DFT results

Compound	Space group	Method	Magnetization M [μB per atom]
FeScAlVN4	P4mm	r2SCAN	0.0